Calculated properties

r2SCAN run on monoclinic Gd(OH)2Cl [P21/m, No. 11] finished: magnetic moment = 0.00 μ_B/atom
r2SCAN+rVV10 run on tetragonal KCu4Se3 [P4/mmm, No. 123] finished: magnetic moment = 0.00 μ_B/atom
r2SCAN+rVV10 run on hexagonal TlRh2SbO6 [P63/m, No. 176] finished: magnetic moment = 0.00 μ_B/atom
r2SCAN+U+rVV10 run on orthorhombic KNbVF6 [Pmmm, No. 47] finished: magnetic moment = 0.00 μ_B/atom